Computed values

We ran HSE06 on near-interface O vacancy in Al$_2$O$_3$/Al$_{0.25}$Ga$_{0.75}$N(0001) (Al$_2$O$_3$/Al$_{0.25}$Ga$_{0.75}$N interface #2 (N-polar, (000-1)), 1.1 Å on the amorphous Al$_2$O$_3$ side, bonded to 3 Al) (remark: one site in one model; the defect moves or rebonds away from this site; this method missed its lab check) and found that its a$_{iso}$ (69Ga, atom with the most spin, q = -1) is 2519.3 MHz.
When a near-interface H_i at the GaN(0001)/Al$_2$O$_3$ interface (depth 3.5 Å in GaN from interface 2 (N-polar (000-1) GaN/Al$_2$O$_3$), q = +1: bonded to 1 N, q = -1: bonded to 3 Ga) is calculated with HSE06 (remark: one site in one model; the H stays a proton, with its electrons on the stack's own atoms; this method missed its lab check), the a$_{iso}$ (69Ga, atom with the most spin, q = 0) is 1991.8 MHz.
When a near-interface Ga dangling bond with three As back-bonds at Al$_2$O$_3$/In$_{0.5}$Ga$_{0.5}$As(110) (interface 1 (upper (110) face of In$_{0.5}$Ga$_{0.5}$As under Al$_2$O$_3$), 1.1 Å into In$_{0.5}$Ga$_{0.5}$As) is calculated with HSE06 (remark: one site in one model; this method missed its lab check), the a$_{iso}$ (69Ga, atom with the most spin, q = 0) is 1129.7 MHz.
When O-vacancy defect near the interface of an amorphous HfO$_2$ film on amorphous InGa$_3$Zn$_2$O$_8$ (site in the amorphous InGa$_3$Zn$_2$O$_8$ film, 0.7 Å off interface 1, bonds to 1 gallium, 1 hafnium and 1 zinc) is calculated with HSE06 (remark: one site in one model; this method missed its lab check), the a$_{iso}$ (69Ga, atom with the most spin, q = +1) is 1307.7 MHz.
We ran HSE06 on interstitial H near the interface of amorphous Al2O3 on amorphous In3GaZn2O8 (0.2 Å into the amorphous Al2O3 from interface 2, bonded to 1 O at charge +1, bonded to 1 Ga at charge -1) (remark: one site in one model; the H stays a proton, with its electrons on the stack's own atoms; this method missed its lab check) and found that its a$_{iso}$ (69Ga, atom with the most spin, q = 0) is 3294.6 MHz.
When V_O + H near the interface of a-SiO$_2$ on a-InGaZnO$_4$ (within non-crystalline InGaZnO$_4$, 1.3 Å from interface no. 1) is calculated with HSE06 (remark: one site in one model; the passivant doesn't stay bonded at the defect; this method missed its lab check), the a$_{iso}$ (69Ga, atom with the most spin, q = +2) is 1994.3 MHz.
When an O vacancy with added F near the interface of SiO2 on the polar faces of GaN (0.7 Å into amorphous SiO$_2$ from interface 1 (Ga face, (0001), of GaN)) is calculated with HSE06 (remark: one site in one model; this method missed its lab check), the a$_{iso}$ (69Ga, atom with the most spin, q = 0) is 3246.9 MHz.
When oxygen vacancy with 2 incorporated hydrogen atoms near the interface of amorphous HfO$_2$ on amorphous InGaZn$_4$O$_7$ (within non-crystalline InGaZn$_4$O$_7$, 0.6 Å from interface no. 1) is calculated with HSE06 (remark: one site in one model; this method missed its lab check), the a$_{iso}$ (69Ga, atom with the most spin, q = +1) is 3046.2 MHz.